crystal	symmetry	system	method	remark	result
Cl diffusion along the Σ17 (530)[001] symmetric tilt grain boundary in bcc Mo	-	-	PBEsol	the same calculation in r2SCAN missed its lab check	Cl_Mo–V_Mo pair migration barrier along [001] 1.76 eV; Cl_Mo–V_Mo pair migration barrier along [3-50] 1.84 eV; E_m(Cl_i) along [001], interstitial or interstitialcy 1.35 eV; E_m(Cl_i) along [3-50], interstitial or interstitialcy 2.35 eV
hydroxylated α-cristobalite SiO2(101) with 4.9 single silanols per nm²	-	etch step (*O)3SiF + HF(g) + HF(g) → (*O)2SiF2 + *OH + HF(g) (HF breaking the Si-O back bond, with a second HF as the proton's relay), A = 1.63 nm² per surface cell	RPBE//r²SCAN+rVV10	r2SCAN+rVV10 missed its lab check on barriers	intrinsic activation energy (relative to the adsorbed reactant) 1.57 eV; apparent activation barrier relative to the separated reactants 0.86 eV; reverse barrier height referenced to the adsorbed products 0.26 eV
HfZrO4 (hafnium zirconium oxide)	Pc	scandium–scandium defect pair (Sc_Hf–Sc_Hf), polar orthorhombic phase, Hf and Zr in alternate (001) planes, charge -1, spin 1/2, about C1 symmetry, nucleus: O with 1 Hf at 2.02 Å, 1 Zr at 2.12 Å and 1 Sc at 2.16 Å, 2.68 Å from the atom with the most spin	r²SCAN on HSE06 geometries	this charge is never the stable one	integrated spin magnetization in the atom's Voronoi volume 0.059 electrons
additional iridium atom in the amorphous TiSi2O6 matrix	-	q = +1, midgap Fermi level, mean over the most stable site in each supercell	DD-PBE0 on r²SCAN geometries	not checked against measurements; a learned potential made the glass	solution energy relative to a free Ir atom -3.45 eV
vacuum-separated HfO2 (-101) slab containing 8 cation layers and constructed from the monoclinic structure (space group P21/c)	-	3 NH3 adsorbed on each surface per 35 Å² cell	LDA on r²SCAN+rVV10 geometries	not checked against measurements	surface energy (mean of both faces, relative to the crystal and free NH3 at 0 K) 0.01 J/m^2; ΔE vs. bulk m-phase (P21/c) and free NH3 at 0 K 2.2 meV per cation
short-circuited RhAl/PbZr0.5Ti0.5O3/RhAl (001) heterostructure with Rh-terminated RhAl and with PbZr0.5Ti0.5O3 in the tetragonal P4mm phase	-	16 cation planes thick, ending in (Zr,Ti)O2 below and PbO above, ordered alloy, CsCl-type RhAl strained to fit the film, abrupt single-domain model, polarized toward the top interface, planes counted from the interface that the polarization points away from	r²SCAN+rVV10	not checked against measurements; the electrode is strained by up to 5.2%	PDOS of cation plane 13 at the Fermi level 0.00084 per eV per cation; PDOS of cation plane 14 at the Fermi level 0.0063 per eV per cation; PDOS of cation plane 15 at the Fermi level 0.021 per eV per cation; PDOS of cation plane 16 at the Fermi level 0.25 per eV per cation
MoO2Cl2* → MoOCl2* + O* step on Si-terminated t-MoSi2(112) at a N(CH3)2 precoverage of 4.0 nm⁻²	-	lateral cell area: 1.24 nm²	RPBE//rev-vdW-DF2	the surface itself rearranges	difference in gas-referenced transition-state energy between the covered and clean surfaces (covered − clean) 1.05 eV
the aqueous cleavage of the Si-O bond of Si(OSiH3)(OH)F-OSiH3 (a cluster model of SiO2) by HF with H3PO4	-	3 further explicit waters, etchant at 1 mol/L, its parts already together, associative path	PBE0-D3(BJ)/SMD//B3LYP-D4	this method missed its lab check; the change with temperature is unreliable	log₁₀(k_TST/s⁻¹) per bond (80 °C, [preassociated etchant] = 1 M) 5.1; log₁₀(k_TST/s⁻¹) per bond (160 °C, [preassociated etchant] = 1 M) 4.7